First-principles data

When rhombohedral Re₂SSeTe₂ (R3m) is calculated with r2SCAN meta-GGA, the density of states within about 0.2 eV of the Fermi level is 0.539 states/eV per atom, the spin polarisation near the Fermi level is 68.57 % and the largest spin moment on one atom is 0.935 μB.